First-principles data

vdW-DF2 predicts that Zr(NMe2)4 adsorbed on bare Mo(110) (adsorbed as the whole molecule, 0.89 per square nanometre) (remark: the same calculation in r2SCAN+rVV10 missed its lab check) has an E_ad (negative values indicate attraction to the surface) of -1.92 eV.